Calculated properties

formula, symmetry, case, functional, remark, result, expt.
AlMo₃Si₂ON₈H₃, No. 8, -, "the RPA on parting layers (on PBEsol's orbitals, with r2SCAN+rVV10's spacing and relaxation)", -, RPA exfoliation energy 36.6 meV/Å^2, -
Mg₃As₂, No. 12, -, r2SCAN+rVV10, -, ρ 3.42 g/cm3; cohesive energy (E_coh) 3.06 eV per atom, Mg3As2 (phase not stated): density 3.15 g/cm³ (298 K)
TiNb2Si6, C222, -, r2SCAN, -, formation energy per atom -0.54 eV per atom, -
ordered W₀.₅Mo₀.₅CoB, No. 31, -, r2SCAN, -, net magnetization 0.00 μB per atom, -
Sr₂B₂N₃I, No. 4, -, r2SCAN+rVV10, -, V/N 21.0 A^3/atom, -
FeAl₃, No. 136, "(101) facet, no spin", r2SCAN, may be polar, surface energy per unit area 2.04 J/m², -
CsBH4, F-43m, -, r2SCAN+rVV10, -, formation energy per atom -0.47 eV per atom, "CsBH4 (Fm-3m): formation enthalpy -264 kJ/mol, or -0.456 eV/atom (298 K)"
calcium-ferrite-type CaCr₂O₄, -, "neutral V(O) center, O-rich", r2SCAN+U, -, E_f 5.61 eV, -
LaNb₃O₉, No. 19, -, r2SCAN, -, formation energy per atom -3.14 eV per atom, -
K₂La₂AlNb₂O₁₀, No. 139, -, r2SCAN, -, V/N 13.4 A^3/atom, -
Pt₄AgSn₅, No. 63, -, r2SCAN, -, bulk elastic modulus 123 GPa, -
Y₂CICl, No. 156, -, rev-vdW-DF2, -, net magnetization 0.00 μB per atom, -
Ge₉Te₄S₁₆, No. 82, -, r2SCAN, -, V/N 26.6 A^3/atom, -
MnCu₃, No. 221, (100) facet, r2SCAN, -, surface energy per unit area 1.57 J/m², -
IrSiP, No. 31, (100) facet, r2SCAN, -, surface energy per unit area 1.83 J/m², -
cubic pyrochlore Y₂Ge₂O₇, -, "ion: H, by: interstitial, directions: 3", "a search for hops corrected in HSE06 (with a learned potential, which alone relaxed some or all structures)", -, 3D migration barrier of interstitial H (HSE06) 0.74 eV, -